Calculated properties

With one-shot HSE06 on r2SCAN+rVV10 orbitals and geometries, we obtain for an unsupported (011) nanosheet comprising 8 cationic layers of orthorhombic Pca21-HfO$_{2}$ (c-axis polarization, per 37 Å² cell: 2 extra OH⁻ on the positive side, 2 extra H⁺ on the negative side) (remark: not checked against measurements; includes the effect of the field from its faces' net charge; it may have no barrier to the lower form; rough, as the bare film leaves this phase; only metastable) a H$_{2}$O adsorption energy per pair of charges placed on the faces, relative to the clean slab (negative if exothermic) of -0.448 eV.
With one-shot HSE06 on r2SCAN+rVV10 orbitals and geometries, we obtain for a free-standing ZrO$_{2}$ slab (parent phase: cubic Fm-3m, orientation: (111), cation layers: 5) (H$_{2}$O adsorbed on both faces, 4 per 45 Å² on each) (remark: the same calculation in r2SCAN+rVV10 missed its lab check; the film left that phase as it relaxed, and what it became depends on the search; the bare film was held to its symmetry) an average adsorption energy E$_{ads}$ per H$_{2}$O molecule, referenced to the clean slab (negative if favourable) of -1.003 eV.
Calculations on an unsupported (001) nanosheet comprising 6 cationic layers of orthorhombic Pca21-Hf$_{0.5}$Zr$_{0.5}$O$_{2}$ (polar axis c, Hf and Zr in alternate planes, with 1 × (O replaced by NH) on each face per 26 Å² cell, faces named by its polarization as cut) with one-shot HSE06 on r2SCAN+rVV10 orbitals and geometries (remark: not checked against measurements; the film left that phase as it relaxed, and what it became depends on the search; rough, as the bare film leaves this phase) yield a total-energy change per substitution of NH for O on the bare film, with uptake of NH$_{3}$ and release of H$_{2}$O (negative when energetically favoured) of 0.920 eV.